Computed values

Formula, System, Method, Remark, Result
MoSSe, sheet, WC, doubtful, CBM depth below vacuum 4.39 eV
HfFe6Ge6-type LuMn6Sn6, (10-11)-layered antiferromagnetic order, PBEsol, -, net magnetic moment μ 0.00 μB/atom